Computed values

When the (100) surface of CdZn2O3 (I-4m2) (6.6 Å film) is calculated with r2SCAN+D4, the electron affinity is 4.7 eV. We ran HSE on CoPt3Cu2 (Pmm2) and found that its density of states within about 0.4 eV of the Fermi level is 0.419 states/eV per atom, its spin polarisation near the Fermi level is -10.99 % and its largest spin moment on one atom is 2.459 μB. We ran SCAN+rVV10 on Cd3 Hg2 Se2 Te3(010) (Cm) (4.5 Å thick) and found that its electron affinity is 3.8 eV. When Co2 In1 Mn1 N1 (P2/m) is calculated with HSE (remark: not the ground state; doubtful: the cells may be in different spin or electronic states, so their differences needn't come from the stated change), the density of states within about 0.4 eV of the Fermi level is 0.193 states/eV per atom and the spin polarisation near the Fermi level is 2.54 %. We ran optPBE-vdW on Co1 Cr1 Mn2 (P4/mmm) (remark: doubtful: it includes the strain energy of another functional's geometry) and found that its formation energy is 0.0 eV per atom. We ran r²SCAN on Bi1 O6 Sc1 Sr2 (R-3) (remark: doubtful) and found that its hole mass (harmonic mean over directions) is 2.938 m_e. When the neutral point defect Va_Nb (site 2 of 3) in Cr3 N4 Nb4 W1 (Amm2) (cell size N_atoms = 24) is calculated with HSE, the density of states within about 0.4 eV of the Fermi level is 0.281 states/eV per atom. When C1 Ge4 Si9 (Cm) is calculated with LDA (remark: doubtful: it includes the strain energy of another functional's geometry), the formation energy is 0.1 eV per atom. We ran HSE on the (10-11) surface of CoNi (P-3m1) (4.1 Å film) (remark: doubtful: the cells may be in different spin or electronic states, so their differences needn't come from the stated change) and found that its density of states within about 0.2 eV of the Fermi level is 0.296 states/eV per atom, its spin polarisation near the Fermi level is -21.86 % and its largest spin moment on one atom is 2.192 μB. We ran rVV10 on a neutral Cu interstitial in Zr2TiS6 (P-3m1) (36-atom cell, from the pure elements) and found that its formation energy is 0.2 eV. When the neutral point defect Va_Nb in Mg1 Nb1 Pt2 (P4/mmm) (pure-element reservoirs, 32-atom supercell) is calculated with GGA-PBEsol (remark: doubtful), the formation energy is 2.9 eV. We ran optPBE-vdW on Pt7 Si2 Zn1(100) (I4/mmm) (7.9 Å thick) (remark: doubtful: it includes the strain energy of another functional's geometry) and found that its surface energy is 1.7 J/m².